SCAN gives the molybdenum antimonide Mo2Sb3 (C2/m) (remark: doubtful: it includes the strain energy of another functional's geometry) an enthalpy of formation of 0.01 eV atom⁻¹.
AM05 predicts that NaSrLaF6 (P3) (remark: doubtful: it includes the strain energy of another functional's geometry) has an enthalpy of formation of -3.73 eV atom⁻¹.
r2SCAN+SOC predicts that PoSe3 (Im-3m) (remark: doubtful: it includes the strain energy of another functional's geometry) has an enthalpy of formation of 0.17 eV atom⁻¹.
OFR2 predicts that Mg2Zn4Se4STe (Cm) (remark: doubtful: it includes the strain energy of another functional's geometry) has an enthalpy of formation of -0.88 eV atom⁻¹.
DFT (r2SCAN) predicts that the zinc copper nickel selenide Zn2Cu3NiSe8 (Imm2) has an enthalpy of formation of -0.19 eV atom⁻¹.
DFT (PBEsol) gives Zn2GaNO2 (Cmc21) an enthalpy of formation of -1.17 eV atom⁻¹.
PET-OMat-S (machine-learned potential) gives LaCe2In2 (Imm2) an enthalpy of formation of -0.31 eV atom⁻¹.
rMS-RPBEl gives USb (Fm-3m) (remark: doubtful: it includes the strain energy of another functional's geometry) an enthalpy of formation of 0.05 eV atom⁻¹. As measured, USb (Fm-3m) has a formation enthalpy of -139 kJ/mol, or -0.718 eV/atom (298.15 K, direct reaction calorimetry).
MACE-MPA-0 (machine-learned potential) gives Ir8Rh2Co (C2/m) an enthalpy of formation of 0.00 eV atom⁻¹.
hybrid DFT (HSE06) gives ScGa2AlO6 (C2/c) an enthalpy of formation of -2.68 eV atom⁻¹.
DFT (r2SCAN) predicts that the zirconium platinum arsenide Zr3Pt4As4 (I-42m) has an enthalpy of formation of -0.94 eV atom⁻¹.
hybrid DFT (HSE06) gives Sr2Cu3O5 (Cmmm) (remark: doubtful: it includes the strain energy of another functional's geometry) an enthalpy of formation of -1.42 eV atom⁻¹.
DFT (r2SCAN) gives PtAg2Cu3 intermetallic (R3m) an enthalpy of formation of 0.05 eV atom⁻¹.
DFT (r2SCAN) gives RhCoZnSn intermetallic (F-43m) (remark: doubtful: it includes the strain energy of another functional's geometry) an enthalpy of formation of -0.19 eV atom⁻¹.
MACE-MPA-0 (machine-learned potential) gives Li3CdTi4Al4Ga4 (Fmm2) an enthalpy of formation of -0.31 eV atom⁻¹.
PET-OMat-S (machine-learned potential) predicts that PtAgCu2 (R-3m) has an enthalpy of formation of -0.02 eV atom⁻¹.